α-cristobalite SiO2(101) with 4.9 single silanols per nm², band of the symmetric C-H stretch of CH3 bonded to N (2 modes per cell) at the reacting site after the step O-H* + Mo(NtBu)2(NMe2)2 → O-Mo(NtBu)2(NMe2)* + HNMe2, 1.6 nm² cell / PBEsol (remark: not checked against measurements; the product may have lower forms; rough, from few k-points) / in-plane IR intensity per cell (x + y) 140 km/mol
adsorbate-free Si(001)-(2x1), band of the rock of SiH3 bonded to Sn (2 modes per cell) at the reacting site after the step SiH4(g) → SiH3* + H* (at the two atoms of one dimer (bare Si and bare Sn)), lateral cell size 2.4 nm² / rev-vdW-DF2 (remark: not checked against measurements; the product may have lower forms) / infrared intensity I⊥ (per cell, field perpendicular to the surface plane) 1.5 km/mol
β-Si₃N₄(0001) with 6.0 NH₂/nm² and 6.0 NH/nm², band of the N-H stretch of weakly hydrogen-bonded NH bonded to two Si (one mode per cell) at the reacting site after the step N-MoF5* + N2H4 → N-MoF4(NHNH2)* + HF (earlier: MoF6 binds at N-H and loses F as HF; one surface proton had also moved), lateral cell size 1.5 nm² / PBEsol (remark: not checked against measurements; the product may have lower forms) / infrared intensity I⊥ (per cell, field perpendicular to the surface plane) 10 km/mol
amorphous Al₂O₃ surface carrying 7.2 × 10¹⁴ OH/cm², band of the O-H stretch of OH bonded to two Al (the 2nd highest in wavenumber of 3 such; one mode per cell), lateral cell size 1.1 nm² / r²SCAN+rVV10 (remark: not checked against measurements; one small patch, and a learned potential made the glass) / infrared intensity I⊥ (per cell, field perpendicular to the surface plane) 37 km/mol
AlN(10-10), with one NH2 on each top Al and one H on each top N, band of the N-H stretch of weakly hydrogen-bonded NH bonded to three Al (one mode per cell) at the reacting site after the step N-H* + SiMe3(NMe2) → N-SiMe3* + HNMe2, 0.9 nm² cell / PBEsol (remark: not checked against measurements; the product may have lower forms) / infrared intensity I⊥ (per cell, field perpendicular to the surface plane) 16 km/mol
Si0.5Ge0.5(100)-(2×1), with one H on each dimer atom, band of the bend of GeH bonded to Ge and two Si (2 modes per cell) at the reacting site after the step Si-H* + Hf(NMe2)4 → Si-Hf(NMe2)3* + HNMe2, 1.2 nm² cell / PBEsol (remark: not checked against measurements; one random arrangement of the alloy; the product may have lower forms) / infrared intensity I⊥ (per cell, field perpendicular to the surface plane) 0.6 km/mol
adsorbate-free Ge(100) with tilted dimers in a p(2×2) arrangement, band of the Hf-Cl stretch of Cl bonded to Hf (2 modes per cell) at the reacting site after the step HfCl4 → HfCl3* + Cl*, lateral cell size 1.3 nm² / rev-vdW-DF2 (remark: not checked against measurements; the product may have lower forms) / infrared intensity I⊥ (per cell, field perpendicular to the surface plane) 25 km/mol
hydroxylated (-111) surface of monoclinic HfO₂ with 2.3 terminal OH/nm² and 2.3 bridging OH/nm², band of the skeletal bend at Mo bonded to five C and O (mixed with the skeletal bend at O bonded to C and Hf; the highest in wavenumber of 3 such; one mode per cell) at the reacting site after the step Mo(CO)6 → Mo(CO)5* + CO, lateral cell size 1.3 nm² / r²SCAN+rVV10 (remark: not checked against measurements; the product may have lower forms) / infrared intensity I⊥ (per cell, field perpendicular to the surface plane) 38 km/mol
hydroxylated m-ZrO₂(-111) with 4.5 bridging OH/nm², band of the bend of OH bonded to Hf and Zr (the highest in wavenumber of 3 such; one mode per cell) at the reacting site after the step O-H* + HfCl4 → O-HfCl3* + HCl, lateral cell size 1.3 nm² / PBEsol (remark: not checked against measurements; the product may have lower forms) / infrared intensity I⊥ (per cell, field perpendicular to the surface plane) 26 km/mol